Q: What does HSE06 (relaxed in HSE06) give for the F_O defect in a-In-Ga-Zn-O with a cation ratio of In:Ga:Zn = 3:2:1 (remark: a learned potential made the glass; not checked against measurements; some of the neutral vacancies are shallow in r2SCAN, and may ionise in a larger cell)?
A: The standard deviation over sites of the Fermi level, counted upwards from the conduction band minimum, at which the ion takes two electrons and parts into a neutral O vacancy and a distant ion (charge +1) is 0.15 eV.

Q: What does HISS give for the F_O defect in a-In-Ga-Zn-O with a cation ratio of In:Ga:Zn = 1:2:1 (remark: a learned potential made the glass; not checked against measurements; the sites that gave a value needn't be typical)?
A: The standard deviation over sites of the Fermi level, counted upwards from the conduction band minimum, at which the ion takes two electrons and parts into a neutral O vacancy and a distant ion (charge +1) is 0.26 eV.

Q: What does DD-PBE0 give for chlorine incorporated in place of oxygen in an amorphous In-Ga-O network (In-to-Ga ratio of 1 to 2) (remark: a learned potential made the glass; not checked against measurements)?
A: The standard deviation over sites of the Fermi level, counted upwards from the conduction band minimum, at which the ion takes two electrons and parts into a neutral O vacancy and a distant ion (charge +1) is 0.38 eV.

Task: estimate the hybrid DFT (HSE06) result for a single F-for-O substitution in an amorphous InGaZnO₄ model obtained by cooling at 270 K ps⁻¹ (remark: a learned potential made the glass; not checked against measurements; the sites that gave a value needn't be typical).
Answer: standard deviation over sites of the Fermi level, counted upwards from the conduction band minimum, at which the ion takes two electrons and parts into a neutral O vacancy and a distant ion (charge +1) 0.21 eV